PBEsol+DMFT run on Ni6Mn5Fe (C2/m) finished: largest lasting moment of a d shell in the paramagnet = 2.556 μB, largest instantaneous moment of a d shell = 3.027 μB